compound, space group, functional, absorptive part ε2 of the interband dielectric function averaged from 800 to 2500 nm
Ga5 Hf1 Sc4, P4/mmm, r²SCAN, 27
Hf3 Sb2 Zr2, C2/m, r²SCAN, 31
PrAgAs2, Pnma, r²SCAN, 13
Au1 Hf1 Pd1, Cmmm, r²SCAN, 15
Ba1 O3 Ta1, Pm-3m, r²SCAN, 0.22
Cr1 W8, I4/mmm, r²SCAN, 27
Pt5CuZn4, P4/mmm, r²SCAN, 18
Cu2 Hf1, I4/mmm, r²SCAN, 30
Mg5Ga3, I4/mcm, r²SCAN, 73
In1 Nb5 Ru6, P2/m, r²SCAN, 46
Al1 Ta1 Zr2, P4/mmm, r²SCAN, 28
Ge1 Lu1 Ni1, Pnma, r²SCAN, 19
La2 Ni4 Sb3 Sn1, P-4m2, r²SCAN, 22
Pa1 Ru1 Zn2, P21/m, r²SCAN, 30
Mg3 Ni1 Si3, C2/m, r²SCAN, 20
Ir2 Mg1 Nb1, I4/mmm, r²SCAN, 15
MgPd14In, P4/mmm, r²SCAN, 51
In2 Rh1 Zr6, P-62m, r²SCAN, 33
Hf2 In1 Zr1, I4/mmm, r²SCAN, 40
Ag1 Ca1 Sn1 Sr1, F-43m, r²SCAN, 17
Mg2 P7 Ru12, P-6, r²SCAN, 33
Ir1 Pt2, I4/mmm, r²SCAN, 69
Ag5 Au2 Pd5, C2/m, r²SCAN, 27
Ni3 Sc1 Zr2, P4/mmm, r²SCAN, 24